Simulation summary

Within DD-PBE0 on HSE06 geometries, Si on Hf's site in monoclinic HfO2 (space group P21/c) (charge +1, spin 1/2, about C1 symmetry, nucleus: Hf with 7 O at 2.05 to 2.23 Å, 2.19 Å from the atom with the most spin) is found to have a N↑ − N↓ in the atom's Voronoi cell of -0.005 electrons.
C on Si's site next to a vacancy of N in β-Si3N4 (space group P63/m) (charge -2, spin 1/2, on the N site with 3 Si at a mean 1.74 Å, about C1 symmetry, nucleus: Si with 3 N at 1.80 to 2.03 Å and 1 C at 1.97 Å, 1.97 Å from the atom with the most spin) was studied in PBEsol on HSE06 geometries, where its N↑ − N↓ in the atom's Voronoi cell equals 0.026 electrons.
A pair made of a single vacancy and Sn on a lattice site in silicon-I (charge -1, spin 1/2, about C2h symmetry, nucleus: Si with 4 Si at 2.36 to 2.38 Å, 6.69 Å from the atom with the most spin, mean of 2 alike) was studied in PBEsol on HSE06 geometries (remark: sensitive to the k-mesh), where its N↑ − N↓ in the atom's Voronoi cell equals -0.002 electrons.
Within r2SCAN on HSE06 geometries, a pair made of a Si vacancy and a P-for-Si substitution in 4H-silicon carbide (4H polytype, charge -1, spin 1, on the hexagonal site of Si and the quasi-cubic site of Si, about Cs symmetry, nucleus: C with 3 Si at 1.82 Å, 3.32 Å from the atom with the most spin) is found to have a N↑ − N↓ in the atom's Voronoi cell of 0.426 electrons.
Within r2SCAN on HSE06 geometries, a C-for-Al substitution in alpha-alumina (charge +2, spin 1/2, about C1 symmetry, nucleus: C with 3 O at 1.29 to 1.30 Å, part of the defect, 2.85 Å from the atom with the most spin) is found to have a N↑ − N↓ in the atom's Voronoi cell of 0.000 electrons.
Within PBEsol on HSE06 geometries, a pair made of an O vacancy and a N-on-O antisite in sinoite (disilicon dinitride oxide) (charge 0, spin 1/2, about Cs symmetry, nucleus: Si with 1 O at 1.63 Å and 3 N at 1.72 Å, 4.16 Å from the atom with the most spin, mean of 2 alike) is found to have a N↑ − N↓ in the atom's Voronoi cell of 0.005 electrons.
Within DD-PBE0 on HSE06 geometries, B on Si's site next to Mg on Si's site in α-quartz SiO2 (space group P3221) (charge 0, spin 1/2, about C1 symmetry, nucleus: Si with 4 O at 1.60 to 1.61 Å, 3.59 Å from the atom with the most spin) is found to have a N↑ − N↓ in the atom's Voronoi cell of 0.000 electrons.
Within r2SCAN on HSE06 geometries, a pair made of an interstitial H atom and a Fe-for-Ga substitution in wurtzite gallium nitride (charge +1, spin 5/2, about C3v symmetry, nucleus: Ga with 4 N at 1.90 to 2.01 Å and 1 Fe at 2.65 Å, 2.65 Å from the atom with the most spin, mean of 3 alike) is found to have a N↑ − N↓ in the atom's Voronoi cell of 0.003 electrons.
A Si vacancy in hafnium silicate (space group I4<sub>1</sub>/amd) (charge -3, spin 1/2, about Cs symmetry, nucleus: Hf with 8 O at 1.91 to 2.35 Å, 4.5 Å from the atom with the most spin) was studied in DD-PBE0 on HSE06 geometries (remark: this charge is never the stable one), where its N↑ − N↓ in the atom's Voronoi cell equals 0.001 electrons.
Within PBEsol on HSE06 geometries, B on Ge's site next to a vacancy of Si in zinc-blende SiGe (space group F-43m) (an ordered alloy, charge 0, spin 1/2, about Cs symmetry, nucleus: Si with 4 Ge at 2.40 to 2.41 Å, 6.06 Å from the atom with the most spin) is found to have a N↑ − N↓ in the atom's Voronoi cell of 0.014 electrons.
Within HSE06, Cl on N's site in wurtzite AlN (space group P63mc) (charge -1, spin 1/2, about Cs symmetry, nucleus: Al with 4 N at 1.92 to 2.03 Å, 2.69 Å from the atom with the most spin) is found to have a N↑ − N↓ in the atom's Voronoi cell of -0.008 electrons, a N<sub>s</sub>↑ − N<sub>s</sub>↓ in the atom's PAW sphere of -0.003 electrons and an atomic p spin population ρ<sub>p</sub> (PAW sphere) of -0.007 electrons.
Ti on Hf's site in HfZrO4 (space group Pc) (polar orthorhombic phase, Hf and Zr in alternate (001) planes, charge -1, spin 1/2, about C1 symmetry, nucleus: Hf with 7 O at 2.04 to 2.30 Å, 3.75 Å from the atom with the most spin) was studied in r2SCAN on HSE06 geometries, where its N↑ − N↓ in the atom's Voronoi cell equals 0.002 electrons.